Computed values

According to r²SCAN, a film, in (111) orientation, of Sc (about 8 Å thick, with Ti for the outermost Sc) has an average distance from each atom to its closest neighbor of 3.113 Å, a vertical height h between the lowest and highest atoms of 4.934 Å and a nearest-neighbour separation between a substitutional atom and the host film of 3.113 Å.

According to GGA-PBEsol, a film, in (112̄0) orientation, of NbSiC₂ (about 8 Å thick, with Ti for the outermost Nb) has an average distance from each atom to its closest neighbor of 1.897 Å, a vertical height h between the lowest and highest atoms of 6.417 Å and a nearest-neighbour separation between a substitutional atom and the host film of 1.950 Å.

At the PBE+D3(BJ) level, a nanosheet of WMo₂S₃Se₃ in #8 (1 layer) shows an average distance from each atom to its closest neighbor of 2.445 Å, a vertical height h between the lowest and highest atoms of 3.443 Å, a unit-cell parameter a of 3.218 Å and a b of 16.71 Å.

At the GGA-PBE level, a film, in (112̄0) orientation, of CdSiAs₂ (about 8 Å thick (on the ordered crystal's own axes), with P for the outermost As) shows an average distance from each atom to its closest neighbor of 2.375 Å, a vertical height h between the lowest and highest atoms of 7.257 Å and a nearest-neighbour separation between a substitutional atom and the host film of 2.155 Å.

At the rev-vdW-DF2 level, a sheet of graphite (C) in P63/mmc (3 layers) shows an average distance from each atom to its closest neighbor of 1.424 Å, a vertical height h between the lowest and highest atoms of 6.647 Å and an average layer spacing d_avg of 3.323 Å.

According to GGA-PBEsol, hexagonal ZnTiO₃(0001) (18.4 Å film) has an average distance from each atom to its closest neighbor of 1.897 Å, a film thickness (nucleus to nucleus) of 16.46 Å and a shortest interatomic distance of 1.857 Å.

According to GGA-PBEsol, a (010) slab of mohite (Cu₂SnS₃) (5.7 Å film) has an average distance from each atom to its closest neighbor of 2.276 Å, a film thickness (nucleus to nucleus) of 4.194 Å and a shortest interatomic distance of 2.228 Å.

According to GGA-PBE, Hf₃ZrCN₃(112̄0) in #160 (4.9 Å film) has an average distance from each atom to its closest neighbor of 2.185 Å, a film thickness (nucleus to nucleus) of 3.305 Å and a shortest interatomic distance of 2.095 Å.

At the GGA-PBE level, the (100) surface of ErRuNiSi2 in I-4m2 (4.0 Å film) shows an average distance from each atom to its closest neighbor of 2.411 Å, a film thickness (nucleus to nucleus) of 2.688 Å and a shortest interatomic distance of 2.257 Å.

At the GGA-PBE level, AlB2-type CaGa₂(112̄0) (8.6 Å film) shows an average distance from each atom to its closest neighbor of 2.796 Å, a film thickness (nucleus to nucleus) of 6.857 Å and a shortest interatomic distance of 2.532 Å.

According to GGA-PBEsol, chalcopyrite NaPN₂(110) (8.8 Å film) has an average distance from each atom to its closest neighbor of 1.801 Å, a film thickness (nucleus to nucleus) of 8.072 Å and a shortest interatomic distance of 1.530 Å.

According to GGA-PBEsol, the (001) surface of Ca3NAs in Pnma (6.6 Å film) has an average distance from each atom to its closest neighbor of 2.409 Å, a film thickness (nucleus to nucleus) of 5.583 Å and a shortest interatomic distance of 2.191 Å.